Calculated properties

At the r2SCAN+D4 level, Cd2ZnS3 in Imm2 shows a static dielectric constant κ of 9.

At the DFT-PBEsol level, wurtzite beryllium monosulfide shows a static dielectric constant κ of 7.

At the DFT-PBEsol level, titanium orthosilicate (TiSiO4) in F-43m (cell parameters taken from ZrSiO4) shows a static dielectric constant κ of 6. Measurements on Ti0.5Si0.5O2 (alloy) find a static permittivity of 23 (sol-gel film calcined at 600 C, 0.5 kHz to 13 MHz, approximate).

At the DFT-PBEsol level, Ba2PCl in R-3m (under uniaxial strain of +1.6% in the [11-20] direction, other dimensions fixed) (remark: doubtful) shows a static dielectric constant κ of 17.

At the DFT-PBE level, potassium yttrium sulfide (KYS2) in R-3m (+3% [1-100] uniaxial strain) shows a static dielectric constant κ of 13.

At the DFT-PBE level, SrBaOS in R3m shows a static dielectric constant κ of 24.

At the DFT-PBEsol level, calcium dicarbide-III shows a static dielectric constant κ of 9.

According to DFT-PBEsol, AlIn2P2As in Cm (+2% [010] uniaxial strain) (remark: doubtful) has a static dielectric constant κ of 14.